First-principles data

| compound | symmetry | case | functional | remark | result | observed |
|---|---|---|---|---|---|---|
| BeZnS2 | R3m | +1.6% biaxial strain in the (0001) plane, other dimensions held | PBEsol+D3 | - | computed band-gap energy 2.88 eV | - |
| Ag2CdGeSeTe3 | Cm | +2% uniaxial strain along [100] | vdW-DF-C09 | - | atomic volume 30.7 Å3/atom | - |
| orthorhombic copper germanate | - | -1% biaxial strain in the (001) plane | r²SCAN+D3(BJ) | not the ground state | magnetization M 0.20 μ_B/atom | - |
| B1 aluminum nitride | - | +1.6% uniaxial strain along [111] | PBEsol on HSE06 bands + spin-orbit coupling | - | mean mobility of electrons over crystal directions at 300 K 702.3 cm²/(V s); electron mobility μe in the loading direction at T = 300 K 855.5 cm²/(V s); average electron mobility perpendicular to the stress at 300 K 625.7 cm²/(V s); μh (300 K, directional average) 91.08 cm²/(V s); hole mobility along the stress direction at 300 K 32.89 cm²/(V s); average μh normal to the stress axis at 300 K 120.2 cm²/(V s) | unstrained AlN (P63mc): electron mobility = 426 cm²/(V s); unstrained AlN (wurtzite, P63mc): hole mobility = 14 cm²/(V s) (300 K, intrinsic) |
| Pb6S2TeSe3 | Amm2 | - | evGW0@r²SCAN | - | computed band-gap energy 0.73 eV | - |
| InAl2As2P | P3m1 | - | r²SCAN | - | density ρ 4.066 g/cm3; average nearest-neighbor distance ⟨dNN⟩ 2.466 Å; unit-cell edge length a 4.060 Å; lattice constant c 10.00 Å; ⟨dNN⟩ (P site, 4-fold coordination) 2.475 Å | - |
| gallium monochloride | Cmcm | -0.8% uniaxial strain along [001] | PET-OMat-S+D3(BJ) (machine-learned potential) | doubtful: it relaxed to a cell whose proportions differ from the given one's by over 8% | strain energy 0.332 meV atom⁻¹; uniaxial tensile stress (negative in compression) -0.442 GPa | - |
| AlLa | Pm-3m | on the lattice of MgLa | LDA | - | electronic DOS in a window of about ±0.2 eV centered on the Fermi energy 0.441 states/eV per atom; average Fermi velocity 4.363 10⁵ m/s | - |
| Mn3ZnC | Pm-3m | - | PBEsol+DMFT | - | largest long-lived d-shell local moment in the paramagnetic state 2.806 μ_B; instantaneous d-shell moment (maximum over sites) 3.152 μ_B | - |
| TiZrTaSe6 | P3m1 | - | rVV10 | - | C33 49.02 GPa; C44 13.55 GPa; ν (Hill average) 0.240 | - |
| LaSc2LuO6 | P3m1 | on the lattice of LaY2LuO6 | PBEsol | without LO-TO splitting | highest Γ-point phonon frequency 648 cm⁻¹ | - |
| beryllium selenide | P4_2/mnm | -1% uniaxial strain along [001] | PBEsol0 | - | computed minimum vertical band gap 4.992 eV; strain energy 0.905 meV atom⁻¹; uniaxial tensile stress (negative in compression) -1.474 GPa | unstrained BeSe (zincblende, F-43m): smallest direct gap = 5.5 eV (direct gap at zone centre) |
| vanadium digermanide | Fddd | - | PBEsol | - | lowest zone-centre optic mode frequency (negative when imaginary) 97.01 cm⁻¹ | - |
| Li3Ag2AuF6 | C2/m | - | r²SCAN+D3(BJ)-ATM | - | atomic volume 11.7 Å3/atom | - |
| Ag2ZnGeS3Te | Cm | - | MN15 | - | computed minimum vertical band gap 2.769 eV | - |
| ordered TiRhAs0.5P0.5 | P-4m2 | - | HSE06 | - | computed band-gap energy 1.63 eV | - |
| MoRuNiAl | F-43m | - | r²SCAN+SOC | - | magnetization M 0.32 μ_B/atom | - |
| CdZn5S5Se | P3m1 | - | HSE06 | - | computed minimum vertical band gap 2.365 eV; direction-averaged hole mass mh (harmonic mean) 0.474 m₀ | - |
| ordered Zr0.5Ti0.5SeS2 | Pm | - | HSE06+D3(BJ) | - | direction-averaged hole mass mh (harmonic mean) 0.399 m₀; mixing energy relative to ZrTiS6 and ZrTiSe6 in the Pm structure 17.95 meV atom⁻¹ | - |
| ScTiP2 | I4_1/amd | - | r²SCAN | - | atomic volume 17.0 Å3/atom | - |
| LiHfPtTl | F-43m | - | PBEsol | - | C44 91.31 GPa; ν (Hill average) 0.312; vL (polycrystal) 3.870 km/s; aggregate shear-wave velocity VS 2.022 km/s; Debye temperature ΘD from the average sound velocity 262.1 K | - |
| MoPd2Au2 | P-3m1 | - | GW (G₀W₀@PBEsol) | - | electronic DOS in a window of about ±0.2 eV centered on the Fermi energy 0.755 states/eV per atom | - |
| Pb3GeSi10 | R3m | - | LDA | doubtful: it includes the strain energy of another functional's geometry | E_form 0.26 eV per atom | - |
| K2CuAuO4 | Amm2 | - | PBEsol | doubtful | total (electronic + ionic) dielectric constant 6.7 | - |
| Hf2Zr2CN3 | P4mm | - | vdW-DF3-opt2 | - | computed band-gap energy 0.00 eV | - |
| MgRh5 | P-62m | - | r²SCAN+D3(BJ) | - | electronic DOS in a window of about ±0.2 eV centered on the Fermi energy 1.102 states/eV per atom | - |
| Hf3VN4 | Pmmm | - | BLYP | doubtful | E_form -1.48 eV per atom | - |
| In2CoSn | P63/mmc | - | r²SCAN | doubtful | E_form 0.24 eV per atom | - |
| Ir8PdPt | P4/m | - | PBEsol | - | atomic volume 14.2 Å3/atom | - |
| MgSc3N | Pm-3m | - | LDA | - | atomic volume 17.3 Å3/atom | - |
| Ag3InSnBi | R3 | - | OFR2 | - | atomic volume 22.0 Å3/atom | - |
| Cd2MnI2Cl4 | C2/m | - | HSE06 | - | magnetization M 0.56 μ_B/atom | - |